First-principles data

We ran harmonic transition-state theory on r²SCAN+rVV10//rev-vdW-DF2 on the reaction MoO2(acac)2* + O* → MoO2(CH3C(O)CC(CH3)O)(acac)* + OH* on Mo(110) (acac: acetylacetonate) (remark: the same calculation in rev-vdW-DF2 missed its lab check on barriers; close to its periodic image, so may depend on the cell's size) and found that its log10 of the backward rate constant in site⁻¹ s⁻¹ at 300 °C and unit coverages is 1.7.